Computed values

According to HISS + one-dimensional multiphonon theory with HSE06 coupling, W replacing Hf (W(Hf)) in baddeleyite-type hafnia (total spin moment of 2 μB in the -2 charge state and 1 μB in the -3 charge state, with a metastable structure in the -3 charge state) (remark: one charge is never the lowest (negative U); the same atoms are lower as another defect; such values missed their lab check badly, and real capture can be far faster) has a direct nonradiative multiphonon electron capture cross section at T = 300 K, initial charge state -2 of 1.5e-22 cm².
According to DD-r²SCAN + one-dimensional multiphonon theory with HSE06 coupling, Pt replacing Ga (Pt(Ga)) in InGaZnO4 (IGZO) (space group #10) (ordered cations, spin moment of 0 μB in the +1 charge state and 1 μB in the 0 charge state) (remark: a lower electronic state was found; other routes probably dominate; such values missed their lab check badly, and real capture can be far faster) has a direct nonradiative multiphonon electron capture cross section at T = 300 K, initial charge state +1 of 3.1e-17 cm².
At the r²SCAN + one-dimensional multiphonon theory with HSE06 coupling level, C replacing N (C(N)) in beta-silicon nitride (N site with 3 Si ligands, mean bond length 1.73 Å, net spin moment 0 μB when the charge is +1 and 1 μB when it is 0) (remark: a lower electronic state was found; one vibration describes it poorly; such values missed their lab check badly, and real capture can be far faster) shows a direct multiphonon hole capture cross-section at 300 K, charge state 0 of 6.7e-17 cm².
At the r²SCAN + one-dimensional multiphonon theory with HSE06 coupling level, interstitial Fe in 4H-SiC (space group P63mc) (net spin 2 μB at charge +2 and 3 μB at charge +1, in a metastable form at charge +2) (remark: a lower electronic state was found; such values missed their lab check badly, and real capture can be far faster) shows a direct multiphonon hole capture cross-section at 300 K, charge state +1 of 1e-18 cm².
According to HISS + one-dimensional multiphonon theory with HSE06 coupling, a defect pair of Sc replacing Ga and H at an interstitial site (Sc(Ga)–H(i)) in wurtzite gallium nitride (spin state with total moment 1 μB for defect charge 0 and 0 μB for defect charge -1) (remark: one charge is never the lowest (negative U); the pair isn't bound at some charges; other routes probably dominate; such values missed their lab check badly, and real capture can be far faster) has a direct multiphonon hole capture cross-section at 300 K, charge state -1 of 4.4e-17 cm².
At the HISS + one-dimensional multiphonon theory with HSE06 coupling level, a Pt substitutional (Pt(Si)) in diamond cubic silicon (spin state with total moment 1 μB for defect charge +1 and 0 μB for defect charge 0) (remark: the spin is unsure; the carrier changes its orbital on the way; such values missed their lab check badly, and real capture can be far faster) shows a direct multiphonon hole capture cross-section at 300 K, charge state 0 of 4.7e-16 cm².
At the r²SCAN + one-dimensional multiphonon theory with HSE06 coupling level, Cu replacing Hf (Cu(Hf)) in HfZrO4 (HZO) (space group #7) (spin state with total moment 1 μB for defect charge -2 and 0 μB for defect charge -3) (remark: one vibration describes it poorly; such values missed their lab check badly, and real capture can be far faster) shows a direct nonradiative multiphonon electron capture cross section at T = 300 K, initial charge state -2 of 1.1e-19 cm².
According to HSE06 + one-dimensional multiphonon theory, K at an interstitial site (K(i)) in quartz (silica) (space group #154) (total spin moment of 1 μB in the 0 charge state and 0 μB in the -1 charge state, with a metastable structure in the 0 charge state) (remark: one charge is never the lowest (negative U); near or past the s-wave limit, so it only shows fast capture; depends on where the coupling is taken; such values missed their lab check badly, and real capture can be far faster) has a direct nonradiative multiphonon electron capture cross section at T = 300 K, initial charge state 0 of 5.8e-14 cm², a direct nonradiative multiphonon electron capture cross section at T = 150 K, initial charge state 0 of 6.4e-14 cm², a direct nonradiative multiphonon electron capture cross section at T = 450 K, initial charge state 0 of 5.8e-14 cm², a direct multiphonon electron capture coefficient at 300 K for the defect in charge state 0 of 9.6e-07 cm³/s and an Ea of the electron capture cross section around 300 K, defect initially in charge state 0 of 0.00 eV.
According to HSE06 + one-dimensional multiphonon theory, C at an interstitial site (C(i)) in wurtzite aluminum nitride (total spin moment of 1 μB in the -1 charge state and 0 μB in the -2 charge state, with a metastable structure in the -2 charge state) (remark: such values missed their lab check badly, and real capture can be far faster) has a direct nonradiative multiphonon electron capture cross section at T = 300 K, initial charge state -1 of 4.3e-17 cm², a direct nonradiative multiphonon electron capture cross section at T = 150 K, initial charge state -1 of 1.2e-17 cm², a direct nonradiative multiphonon electron capture cross section at T = 450 K, initial charge state -1 of 7.2e-17 cm², a direct multiphonon electron capture coefficient at 300 K for the defect in charge state -1 of 9.2e-10 cm³/s and an Ea of the electron capture cross section around 300 K, defect initially in charge state -1 of 0.04 eV.
According to r²SCAN + one-dimensional multiphonon theory with HSE06 coupling, C at an interstitial site (C(i)) in β-gallium(III) oxide (space group #12) (total spin moment of 1 μB in the +1 charge state and 0 μB in the 0 charge state, with a metastable structure in the +1 charge state) (remark: one charge is never the lowest (negative U); the host also self-traps holes; from an extrapolated curve; such values missed their lab check badly, and real capture can be far faster) has a direct multiphonon hole capture cross-section at 300 K, charge state 0 of 4.6e-18 cm².
At the r²SCAN + one-dimensional multiphonon theory with HSE06 coupling level, H at an interstitial site (H(i)) in baddeleyite (zirconium dioxide) (total spin moment of 1 μB in the 0 charge state and 0 μB in the -1 charge state, with a metastable structure in the 0 charge state) (remark: one charge is never the lowest (negative U); the host also self-traps holes; from an extrapolated curve; other routes probably dominate; near or past the s-wave limit, so it only shows fast capture; depends on where the coupling is taken; such values missed their lab check badly, and real capture can be far faster) shows a direct multiphonon hole capture cross-section at 300 K, charge state -1 of 6.6e-14 cm².